{"formula": "Ga2MnO6Sr2", "sg": "R-3m", "case": "pressurized to 5 GPa", "xc": "HSE06", "net magnetization [μB/atom]": 0.27}
{"formula": "CsPH", "sg": "P1", "xc": "BEEF-vdW", "heat of formation [eV per atom]": -0.36}
{"formula": "AuIn3Sb2Te2", "sg": "P-4m2", "xc": "B3LYP", "calculated smallest direct gap [eV]": 0.484}
{"formula": "27H-carborundum", "case": "under uniaxial strain of +1% in the [11-20] direction, other dimensions fixed", "xc": "HSE06", "calculated energy gap [eV]": 2.77, "observed": "unstrained SiC (6H, P63mc): band gap = 3.05 eV (approximate)"}